rev-vdW-DF2 gives cyclo-CH₂CHCHCH₂CHCHCHCH adsorbed on Cu(111) a change in zero-point energy upon adsorption of -0.02 eV, a net adsorbate charge (Bader partitioning of the electron density) of -0.25 e, an adsorption-induced work function change at a coverage of one adsorbate per 0.9 nm² of -1.33 eV and a harmonic ν_max of the adsorbate of 3028 1/cm.
rev-vdW-DF2 gives CH₃CCH* on Si-terminated IrSi(011) (setting with b < a < c) a change in zero-point energy upon adsorption of 0.09 eV, a net adsorbate charge (Bader partitioning of the electron density) of -1.30 e, an adsorption-induced work function change at a coverage of one adsorbate per 1.57 nm² of -0.21 eV and a harmonic ν_max of the adsorbate of 3016 1/cm.
rev-vdW-DF2 gives Ir(MeCp)(chd) adsorbed on Ir(111) (chd: 1,3-cyclohexadiene) a change in zero-point energy upon adsorption of -0.06 eV, a net adsorbate charge (Bader partitioning of the electron density) of 0.44 e, an adsorption-induced work function change at a coverage of one adsorbate per 1.61 nm² of -1.83 eV and a harmonic ν_max of the adsorbate of 3160 1/cm.
rev-vdW-DF2 gives SiClF₃ on Ru/Si-terminated RuSi(110) (CsCl prototype) a change in zero-point energy upon adsorption of 0.02 eV, a net adsorbate charge (Bader partitioning of the electron density) of -0.05 e, an adsorption-induced work function change at a coverage of one adsorbate per 0.97 nm² of -0.06 eV and a harmonic ν_max of the adsorbate of 964 1/cm.
rev-vdW-DF2 predicts that BHBr2 adsorbed on Mo(111) has a change in zero-point energy upon adsorption of -0.02 eV, a net adsorbate charge (Bader partitioning of the electron density) of -0.90 e, an adsorption-induced work function change at a coverage of one adsorbate per 1.2 nm² of 0.13 eV and a harmonic ν_max of the adsorbate of 2050 1/cm.
rev-vdW-DF2 predicts that N₂ on the mixed aluminum/cobalt-terminated CoAl (110) surface has a change in zero-point energy upon adsorption of 0.07 eV, a net adsorbate charge (Bader partitioning of the electron density) of -0.32 e, an adsorption-induced work function change at a coverage of one adsorbate per 0.91 nm² of 0.16 eV and a harmonic ν_max of the adsorbate of 2118 1/cm.
rev-vdW-DF2 gives adsorbed WOI₃ on W(110) (remark: some starts fell apart, so it may be short-lived) a change in zero-point energy upon adsorption of 0.02 eV, a net adsorbate charge (Bader partitioning of the electron density) of -1.40 e, an adsorption-induced work function change at a coverage of one adsorbate per 1.14 nm² of -0.78 eV and a harmonic ν_max of the adsorbate of 594 1/cm.
rev-vdW-DF2 predicts that Al(CH3CH(CH2)CH3)I2 adsorbed on Al-terminated θ-CuAl2(001) has a change in zero-point energy upon adsorption of 0 eV, a net adsorbate charge (Bader partitioning of the electron density) of -1.01 e, an adsorption-induced work function change at a coverage of one adsorbate per 1.46 nm² of 0.12 eV and a harmonic ν_max of the adsorbate of 2998 1/cm.
rev-vdW-DF2 predicts that C₂H₆ on the mixed aluminum/iridium-terminated IrAl (110) surface has a change in zero-point energy upon adsorption of 0 eV, a net adsorbate charge (Bader partitioning of the electron density) of -0.03 e, an adsorption-induced work function change at a coverage of one adsorbate per 1.02 nm² of -0.14 eV and a harmonic ν_max of the adsorbate of 3004 1/cm.
rev-vdW-DF2 gives Al(C2H5)2Cp adsorbed on Al/Ni-terminated NiAl(110) (remark: some starts fell apart, so it may be short-lived) a change in zero-point energy upon adsorption of -0.04 eV, a net adsorbate charge (Bader partitioning of the electron density) of -0.70 e, an adsorption-induced work function change at a coverage of one adsorbate per 1.64 nm² of -0.46 eV and a harmonic ν_max of the adsorbate of 3081 1/cm.
rev-vdW-DF2 gives SiCl3N(CH3)2 adsorbed on Si-terminated PtSi(011) (axes b < a < c) a change in zero-point energy upon adsorption of 0.05 eV, a net adsorbate charge (Bader partitioning of the electron density) of 0.00 e, an adsorption-induced work function change at a coverage of one adsorbate per 1.58 nm² of -0.83 eV and a harmonic ν_max of the adsorbate of 3043 1/cm.
rev-vdW-DF2 gives AlHCl₂ adsorbed on the (100) facet of RuAl with Al as the terminating layer a change in zero-point energy upon adsorption of 0.05 eV, a net adsorbate charge (Bader partitioning of the electron density) of -0.46 e, an adsorption-induced work function change at a coverage of one adsorbate per 1.07 nm² of 0.57 eV and a harmonic ν_max of the adsorbate of 1351 1/cm.
rev-vdW-DF2 predicts that I atom adsorbed on the Al-terminated Al₃Ta(110) surface has a change in zero-point energy upon adsorption of 0.01 eV, a net adsorbate charge (Bader partitioning of the electron density) of -0.72 e, an adsorption-induced work function change at a coverage of one adsorbate per 1.4 nm² of 0.30 eV and a harmonic ν_max of the adsorbate of 103 1/cm.
rev-vdW-DF2 gives adsorbed SiH₂Cl₂ on the Si-terminated (011) surface of MnP-type RhSi (axis convention b < a < c) (remark: some starts fell apart, so it may be short-lived) a change in zero-point energy upon adsorption of -0.01 eV, a net adsorbate charge (Bader partitioning of the electron density) of -0.02 e, an adsorption-induced work function change at a coverage of one adsorbate per 1.58 nm² of -0.13 eV and a harmonic ν_max of the adsorbate of 2194 1/cm.
rev-vdW-DF2 gives Cl adatom on Rh(211) a change in zero-point energy upon adsorption of 0.03 eV, a net adsorbate charge (Bader partitioning of the electron density) of -0.39 e, an adsorption-induced work function change at a coverage of one adsorbate per 1.07 nm² of 0.22 eV and a harmonic ν_max of the adsorbate of 263 1/cm.
rev-vdW-DF2 predicts that Hdmap adsorbed on Ni-terminated δ-Ni2Si(100) (axes b < a < c) (Hdmap: 1-dimethylamino-2-propanol) has a change in zero-point energy upon adsorption of 0.08 eV, a net adsorbate charge (Bader partitioning of the electron density) of 0.11 e, an adsorption-induced work function change at a coverage of one adsorbate per 1.05 nm² of -1.51 eV and a harmonic ν_max of the adsorbate of 3606 1/cm.
rev-vdW-DF2 predicts that SiH3OCH(CH3)2 adsorbed on Si-terminated C54-TiSi2(111) has a change in zero-point energy upon adsorption of 0.01 eV, a net adsorbate charge (Bader partitioning of the electron density) of -0.14 e, an adsorption-induced work function change at a coverage of one adsorbate per 1.36 nm² of -0.18 eV and a harmonic ν_max of the adsorbate of 3018 1/cm.
rev-vdW-DF2 gives NbCp(CO)4 adsorbed on Si-terminated NbSi2(10-12) (remark: some starts fell apart, so it may be short-lived) a change in zero-point energy upon adsorption of -0.03 eV, a net adsorbate charge (Bader partitioning of the electron density) of -1.50 e, an adsorption-induced work function change at a coverage of one adsorbate per 2.05 nm² of -0.46 eV and a harmonic ν_max of the adsorbate of 3157 1/cm.
rev-vdW-DF2 gives MoOCl on Mo/N-terminated β-Mo₂N(001) a change in zero-point energy upon adsorption of 0.06 eV, a net adsorbate charge (Bader partitioning of the electron density) of -0.75 e, an adsorption-induced work function change at a coverage of one adsorbate per 1.08 nm² of 0.14 eV and a harmonic ν_max of the adsorbate of 724 1/cm.
rev-vdW-DF2 predicts that SiHBr3 adsorbed on Si-terminated TiSi(210) (axes b < c < a) (remark: some starts fell apart, so it may be short-lived) has a change in zero-point energy upon adsorption of -0.04 eV, a net adsorbate charge (Bader partitioning of the electron density) of -0.88 e, an adsorption-induced work function change at a coverage of one adsorbate per 0.97 nm² of 0.37 eV and a harmonic ν_max of the adsorbate of 1449 1/cm.
rev-vdW-DF2 gives BH2N(C(CH3)(NCH3))(CH3) adsorbed on Ru(10-11) a change in zero-point energy upon adsorption of -0.06 eV, a net adsorbate charge (Bader partitioning of the electron density) of -0.62 e, an adsorption-induced work function change at a coverage of one adsorbate per 0.93 nm² of -1.30 eV and a harmonic ν_max of the adsorbate of 3036 1/cm.
rev-vdW-DF2 predicts that CH₃CH₂CH₂CH₃ on the mixed aluminum/rhodium-terminated RhAl (110) surface has a change in zero-point energy upon adsorption of -0.04 eV, a net adsorbate charge (Bader partitioning of the electron density) of 0.00 e, an adsorption-induced work function change at a coverage of one adsorbate per 1.01 nm² of -0.58 eV and a harmonic ν_max of the adsorbate of 3013 1/cm.
rev-vdW-DF2 gives adsorbed SiCl(CH₃)₃ on Co(0001) a change in zero-point energy upon adsorption of 0 eV, a net adsorbate charge (Bader partitioning of the electron density) of -0.01 e, an adsorption-induced work function change at a coverage of one adsorbate per 0.85 nm² of -1.31 eV and a harmonic ν_max of the adsorbate of 3030 1/cm.
rev-vdW-DF2 gives adsorbed CH₃OH on Ni(111) a change in zero-point energy upon adsorption of 0.04 eV, a net adsorbate charge (Bader partitioning of the electron density) of 0.02 e, an adsorption-induced work function change at a coverage of one adsorbate per 0.85 nm² of -0.93 eV and a harmonic ν_max of the adsorbate of 3556 1/cm.
rev-vdW-DF2 gives SiCl3N(CH3)2 adsorbed on Si-terminated ZrSi2(021) (axes c < a < b) a change in zero-point energy upon adsorption of 0.02 eV, a net adsorbate charge (Bader partitioning of the electron density) of -0.03 e, an adsorption-induced work function change at a coverage of one adsorbate per 0.92 nm² of -0.46 eV and a harmonic ν_max of the adsorbate of 3030 1/cm.
rev-vdW-DF2 gives MoOCl₃(ads) on the mixed Mo–Si termination of tetragonal MoSi₂(110) a change in zero-point energy upon adsorption of 0.03 eV, a net adsorbate charge (Bader partitioning of the electron density) of -1.36 e, an adsorption-induced work function change at a coverage of one adsorbate per 1.25 nm² of 0.51 eV and a harmonic ν_max of the adsorbate of 682 1/cm.
rev-vdW-DF2 gives HI adsorbed on the (110) facet of Mo₃Si with Si as the terminating layer (remark: some starts fell apart, so it may be short-lived) a change in zero-point energy upon adsorption of 0.04 eV, a net adsorbate charge (Bader partitioning of the electron density) of 0.03 e, an adsorption-induced work function change at a coverage of one adsorbate per 1.35 nm² of -0.31 eV and a harmonic ν_max of the adsorbate of 1975 1/cm.
rev-vdW-DF2 gives Al(N(CH3)2)2(MeCp) adsorbed on Al/Sc-terminated Al3Sc(111) a change in zero-point energy upon adsorption of 0.03 eV, an adsorption-induced work function change at a coverage of one adsorbate per 2.03 nm² of -0.61 eV and a harmonic ν_max of the adsorbate of 3136 1/cm.
rev-vdW-DF2 predicts that SiCl₃I adsorbed on the (101̄2) facet of TaSi₂ with Si as the terminating layer has a change in zero-point energy upon adsorption of 0.02 eV, a net adsorbate charge (Bader partitioning of the electron density) of -0.04 e, an adsorption-induced work function change at a coverage of one adsorbate per 1.53 nm² of -0.08 eV and a harmonic ν_max of the adsorbate of 579 1/cm.
rev-vdW-DF2 predicts that CH3C(CH2)OH adsorbed on Si-terminated CoSi2(111) has a change in zero-point energy upon adsorption of 0.01 eV, a net adsorbate charge (Bader partitioning of the electron density) of 0.00 e, an adsorption-induced work function change at a coverage of one adsorbate per 1.12 nm² of -0.91 eV and a harmonic ν_max of the adsorbate of 3090 1/cm.
rev-vdW-DF2 predicts that C₂H₂ adsorbed on the (110) facet of Al₃Ti with Al as the terminating layer has a change in zero-point energy upon adsorption of 0.06 eV, a net adsorbate charge (Bader partitioning of the electron density) of -2.46 e, an adsorption-induced work function change at a coverage of one adsorbate per 1.4 nm² of -0.21 eV and a harmonic ν_max of the adsorbate of 2964 1/cm.
rev-vdW-DF2 gives SiH3I adsorbed on Si-terminated NiSi2(111) a change in zero-point energy upon adsorption of 0.02 eV, a net adsorbate charge (Bader partitioning of the electron density) of 0.00 e, an adsorption-induced work function change at a coverage of one adsorbate per 1.15 nm² of -0.17 eV and a harmonic ν_max of the adsorbate of 2186 1/cm.